Calculated properties

r2SCAN+SOC run on Sr4YSe5 in I4/m, No. 87 finished: density of states within about 0.4 eV of the Fermi energy = 0.270 states/eV per atom
HSE06 run on CdSn4Te5 in I4/mmm, No. 139, neutral Te-site vacancy (V_Te) (next to 1 Cd and 5 Sn), 50-atom cell finished: density of states within about 0.4 eV of the Fermi energy = 0.134 states/eV per atom
r2SCAN run on HfTi4N in P-1 finished: density of states within about 0.4 eV of the Fermi energy = 0.828 states/eV per atom
LDA run on La5SnGe2 in Fmmm, No. 69, neutral Sn-site vacancy (V_Sn), 32-atom cell finished: density of states within about 0.4 eV of the Fermi energy = 1.167 states/eV per atom
PBEsol run on Ni9InSb2 in P4/mmm, No. 123, Ga-for-In substitution (Ga_In), 1 in 4 finished: density of states within about 0.4 eV of the Fermi energy = 0.660 states/eV per atom
TM run on La3Y3PSb5 in P1, No. 1 finished: density of states within about 0.4 eV of the Fermi energy = 0.185 states/eV per atom
HSEsol run on LaY2Mn4Sn4 in Immm finished: density of states within about 0.4 eV of the Fermi energy = 0.435 states/eV per atom, spin polarization around the Fermi energy = -61.31 %, max. atomic spin moment m_s = 4.328 μ_B
PBEsol run on Mg3Au12In in P4/mmm, No. 123, neutral Au-site vacancy (V_Au) (site 5 of 5), 32-atom cell finished: density of states within about 0.4 eV of the Fermi energy = 0.325 states/eV per atom
r2SCAN+SOC run on NiAl7 in Fm-3m, No. 225, Si-for-Al substitution (Si_Al) (next to 12 Al), 1 in 28 finished: density of states within about 0.4 eV of the Fermi energy = 0.400 states/eV per atom
LDA run on A15 Ti3Sb, Ga-for-Sb substitution (Ga_Sb), 12.5% Ga finished: density of states within about 0.4 eV of the Fermi energy = 1.511 states/eV per atom
rev-vdW-DF2 run on Sc3Se in Pnma, La substituting for Sc (14-fold site), 1 in 24 finished: density of states within about 0.4 eV of the Fermi energy = 1.108 states/eV per atom
r2SCAN run on Pd8Si2S in C2/m, No. 12 finished: density of states within about 0.4 eV of the Fermi energy = 0.390 states/eV per atom
PBEsol run on La8Ge5As in I-4, No. 82, neutral Ge-site vacancy (V_Ge) (site 2 of 2), 28-atom cell finished: density of states within about 0.4 eV of the Fermi energy = 0.820 states/eV per atom
r2SCAN+SOC run on YTaGe in P4/nmm, In substituting for Ge, 1 in 8 finished: density of states within about 0.4 eV of the Fermi energy = 0.696 states/eV per atom
r2SCAN+SOC run on Ti4TaRu3Cu2 in Cm, No. 8, neutral Ru-on-Ti antisite (Ru_Ti) (site 3 of 4), 30-atom cell finished: density of states within about 0.4 eV of the Fermi energy = 0.646 states/eV per atom
SOGGA run on Y2IrCoZn in Imm2 finished: density of states within about 0.4 eV of the Fermi energy = 0.696 states/eV per atom
HSE12 run on Y2Pd2In in P4/mbm, Ni substituting for Pd, 1 in 12 finished: density of states within about 0.4 eV of the Fermi energy = 0.381 states/eV per atom
r2SCAN run on Re3SnS4Te4 in R3m, No. 160, neutral Sn-on-Te antisite (Sn_Te) (next to 2 Re and 1 Sn), 24-atom cell finished: density of states within about 0.4 eV of the Fermi energy = 0.397 states/eV per atom
PBEsol run on Pt2Al3 in P-3m1, No. 164, Ta-for-Al substitution (Ta_Al) (6-fold site), 1 in 18 finished: density of states within about 0.4 eV of the Fermi energy = 0.242 states/eV per atom
AM05 run on L10 PtMn, Cr-for-Pt substitution (Cr_Pt), 1 in 16 finished: density of states within about 0.4 eV of the Fermi energy = 0.686 states/eV per atom, spin polarization around the Fermi energy = 6.85 %, total magnetization of the cell = 3.794 μ_B, max. atomic spin moment m_s = 3.400 μ_B
TM run on Pd5BiSe in P4/mmm, No. 123 finished: density of states within about 0.4 eV of the Fermi energy = 0.634 states/eV per atom
r2SCAN run on Fe3B2 in P4/mbm, No. 127, Mn-for-Fe substitution (Mn_Fe) (4-fold site), 1 in 24 finished: density of states within about 0.4 eV of the Fermi energy = 0.394 states/eV per atom, spin polarization around the Fermi energy = -23.69 %, total magnetization of the cell = 57.88 μ_B, max. atomic spin moment m_s = 3.031 μ_B
HSE12s run on La5Pd2Al in Fmmm, No. 69 finished: density of states within about 0.4 eV of the Fermi energy = 0.955 states/eV per atom
r2SCAN run on Ti3Nb2Al2C3 in R3m, No. 160, neutral C-site vacancy (V_C) (site 1 of 3), 40-atom cell finished: density of states within about 0.4 eV of the Fermi energy = 0.387 states/eV per atom